Computed values

perovskite-phase SrTiO3, (111) film clamped to the lattice of BaSnO3, space group Cc, pseudocubic axes a ≤ b ≤ c, single domain at 0 K and fixed strain
functional: GGA-PBEsol
remark: the same calculation in r2SCAN+rVV10 missed its lab check; the cell is polar, so this may be a frozen ferroelectric's response; omits the quantum motion that keeps real SrTiO3 non-polar
lowest principal static permittivity: 23.7
middle principal static permittivity: 36.1
highest principal static permittivity: 67.0

rutile TiO2 with 1 Ba for Ti and 1 O vacancy in 8 formula units, lowest arrangement found, stress-free, space group Cm, the ideal rutile cell's axes a ≤ b, single domain at 0 K and fixed strain
functional: DFT-LDA
remark: the same calculation in r2SCAN+rVV10 missed its lab check; the rutile cell is partly reconstructed; undoped rutile TiO2 comes out much too soft
lowest principal static permittivity: 11.5
middle principal static permittivity: 26.1
highest principal static permittivity: 33.8

rutile TiO2 with 1 Ga for Ti and 1 V for Ti in 8 formula units, lowest arrangement found, stress-free, space group P1, the ideal rutile cell's axes a ≤ b, single domain at 0 K and fixed strain
functional: r2SCAN+rVV10 with PBEsol's Born charges and ε∞
remark: this method missed its lab check; the cell is polar, so this may be a frozen ferroelectric's response; undoped rutile TiO2 comes out much too soft
lowest principal static permittivity: 50.4
middle principal static permittivity: 59.8
highest principal static permittivity: 75.4

anatase TiO2 with 2 Sc for Ti and 1 W for Ti in 8 formula units, lowest arrangement found, stress-free, space group Cm, the ideal anatase cell's axes a ≤ b, single domain at 0 K and fixed strain
functional: DFT-LDA
remark: the same calculation in r2SCAN+rVV10 missed its lab check; functionals disagree over twofold along one direction; functionals disagree on whether it's polar; the cell is polar, so this may be a frozen ferroelectric's response
lowest principal static permittivity: 20.4
middle principal static permittivity: 55.6
highest principal static permittivity: 81.5